First-principles data

[GGA-PBEsol] individual Rh ad-atom on Rh(111) whose topmost layer has one in four atoms replaced by Al (remark: the added element's arrangement is assumed): closest Rh separation at the diffusion saddle point (lowest-barrier hop) = 2.39 angstrom, transition-state height above the clean surface's topmost atom, for the lowest-barrier hop = 1.86 angstrom, net Bader charge at the saddle point of the lowest-energy hopping path = -0.12 e, adatom local spin magnetic moment, magnitude, by Hirshfeld analysis at the saddle of the minimum-barrier hop = 0.00 Bohr magnetons
[ωB97M-V//ωB97X-D3(BJ)] fragmentation of gaseous InH2Cl⁺ to InHCl⁺ and a neutral H atom (remark: not checked against measurements): reaction energy for dissociation at 0 K = 0.08 eV
[r2SCAN+rVV10] SiH3(ads) on clean Mo(110), adsorbed without dissociation, 0.89/nm² (remark: at best metastable, as a reacted form is lower in r2SCAN+rVV10): min. d(Si–Mo), adsorbate Si to surface Mo = 2.52 angstrom, min. d(H–Mo), adsorbate H to surface Mo = 1.84 angstrom, largest change in Si–H bond distance upon adsorption = 0.229 angstrom
[DD-RSH-CAM] beta-trisilicon tetranitride, iron at the silicon position (remark: this method missed its lab check on levels): zero-phonon line for hole capture in charge state -2 = 4.66 eV, reorganization energy for hole capture by the q = -2 defect = 0.70 eV, ⟨ħω⟩ (h⁺ capture, initial q = -2) = 113 meV, lower-bound Huang-Rhys factor for capture of a hole by the defect with charge -2 = 6.2, classical NMP hole-capture barrier (initial charge state -2) = 5.57 eV, emission peak energy for radiative hole capture in charge state -2 = 3.95 eV
[LAK on r2SCAN geometries] Si-substituted ZnO (P63mc, Zn-site dopant fraction 1.39%, dopant density 5.9×10²⁰ cm⁻³), periodically doped with neutral impurities, r2SCAN cell parameters from before doping, excluding SOC (remark: not checked against measurements): change in VBM energy due to doping, with the host atom cores as reference = -0.014 eV, VBM spectral weight = 91 %, Si character of the VBM = 0.0 %, dopant-induced CB edge shift (host-core reference) = -0.062 eV, retained spectral weight at the conduction band minimum (CBM) = 98 %, silicon character of the conduction band edge = 0.5 %
[transition-state theory on optB88-vdW//r2SCAN+rVV10] amorphous SiO2 with 4.1 OH per nm², butanethiol adsorbed, 1.45 nm² cell (remark: not checked against measurements; one patch of a glass that a learned potential made; the slab has a lower form): Arrhenius E_des for intact molecular desorption at 250 °C = 1.03 eV, decadic logarithm of the molecular desorption rate constant in s⁻¹ at 150 °C = 5.2, decadic logarithm of the molecular desorption rate constant in s⁻¹ at 250 °C = 7.5, decadic logarithm of the molecular desorption rate constant in s⁻¹ at 350 °C = 9.1, decadic logarithm of the molecular desorption rate constant in s⁻¹ at 450 °C = 10.2
[r2SCAN+rVV10] GaN (0001) surface, 2×2, Ga adatoms, otherwise adsorbate-free, reaction H2(g) → H* + H* (dissociative adsorption; H goes to the Ga adatom and H to the Ga rest atom) at an adatom and the nearest rest atom (bare Ga and bare Ga), 1.05 nm² surface cell: TS bond distance H-Ga, shorter of the two bonds formed in the reaction = 1.71 angstrom, distance between H and Ga at the transition state, the longer of two bonds the reaction forms = 2.01 angstrom, d(H–H) at the TS (bond cleaved) = 1.04 angstrom, lower bound on the imaginary vibrational wavenumber of the transition state = 656 cm⁻¹
[LAK on r2SCAN geometries] low-density a-InGaZnO4 (ρ = 5.24 g/cm³), O atom (bonded to 1 In, 1 Ga and 1 Zn; 3.87 Å from the defect) at an O vacancy holding two H (charge +2; as one H on metal and a hydroxyl; the missing O was bonded to 2 Ga and 1 Zn; nearest metals Ga at 1.9 Å, Ga at 1.9 Å, Zn at 2.6 Å, In at 3.6 Å and Ga at 3.8 Å) (remark: such values missed their lab check; a learned potential made the glass): nuclear quadrupole coupling constant C_Q of ¹⁷O = 4.74 MHz
[r²SCAN] TaN (space group P-6m2), WC-type structure, in tension along [10-11], other stresses relaxed: separation of the tantalum–nitrogen neighbours most extended by the load at 0% applied tensile strain = 2.226 angstrom, separation of the tantalum–nitrogen neighbours most extended by the load at 1% applied tensile strain = 2.247 angstrom, separation of the tantalum–nitrogen neighbours most extended by the load at 2.5% applied tensile strain = 2.280 angstrom, separation of the tantalum–nitrogen neighbours most extended by the load at 5% applied tensile strain = 2.342 angstrom, separation of the tantalum–nitrogen neighbours most extended by the load at 7.5% applied tensile strain = 2.420 angstrom, separation of the tantalum–nitrogen neighbours most extended by the load at 10% applied tensile strain = 2.510 angstrom
[binary-encounter-Bethe (BEB) theory on Hartree-Fock orbitals with an ωB97M-V threshold] gaseous AlH2(NMe3), name: dihydrido(trimethylamine)aluminium (remark: not checked against measurements): total EI cross section (50 eV) = 14.2 Å², total EI cross section (70 eV) = 14.6 Å², total EI cross section (100 eV) = 13.9 Å², total EI cross section (200 eV) = 10.7 Å², total EI cross section (500 eV) = 6.12 Å², total EI cross section (1000 eV) = 3.68 Å²
[r2SCAN+rVV10] 180° DW on (110) in tetragonal BaTiO3, -1% in-plane biaxial strain, polar axis out of plane (remark: not checked against measurements): domain-wall energy = 17.1 mJ/m², domain-wall sideways-motion barrier per unit area (entire wall advancing one step) = 39.9 mJ/m², threshold field for barrier-free displacement of the whole domain wall at 0 K = 4.0 MV/cm, domain-to-domain polarization change, ΔP = 80.4 μC cm⁻², expansion normal to the domain wall = 0 pm, largest Bloch-like polar displacement in the wall = 0.000 Å
[rev-vdW-DF2] overlayer of SiH on Si-terminated Mo3Si(110), surface cell area 1.35 nm²: work function at an adsorbate density of 0.7 nm⁻² = 4.67 eV, average net Bader charge on each adsorbate at 0.7 nm^-2 = -0.15 e, work function at an adsorbate density of 3.0 nm⁻² = 4.50 eV, average net Bader charge on each adsorbate at 3.0 nm^-2 = -0.13 e, work function at an adsorbate density of 5.9 nm⁻² = 4.36 eV, average net Bader charge on each adsorbate at 5.9 nm^-2 = -0.09 e
[r2SCAN-D4//ωB97X-D3(BJ)] the gas-phase ion-pair formation e⁻ + W(CO)(NH3) → W(NH3)⁻ (as loosely held pieces) + CO⁺ + e⁻ (remark: not checked against measurements): 0 K thermochemical threshold energy = 15.44 eV
[RPBE//r2SCAN+rVV10] W(110) with 0.9×10¹⁴ O/cm² on its terrace, etch step *W + *O → WO(g) (the W is an adatom, and takes O from the terrace), 1.13 nm² surface cell (remark: not checked against measurements): surface reaction energy before product desorption = 0.81 eV, energy change to the adsorbed product in its lowest-energy binding mode found = 0.36 eV
[GGA-PBEsol] Si(110) with adsorbed H covering the rest of the surface, band of the Si-Cl stretch of Cl bonded to Si (one mode per cell) at the reacting site after the step SiH2Cl2(g) → SiH2Cl* + Cl* (at two bonded surface atoms (bare Ge and bare Ge)), cell area 1.3 nm² (remark: not checked against measurements; the product may have lower forms; rough, from few k-points): infrared band strength per cell, summed over the two in-plane axes = 31 km/mol
[r²SCAN] wurtzite aluminium nitride (space group P63mc, No. 186), carbon at the aluminum position, charge +1, atom: Al with 4 N at 1.86 to 2.00 Å, 3.1 Å from the defect: Al Bader charge q (ground state) = 2.39 e, defect-induced change in the Bader charge on aluminum = -0.01 e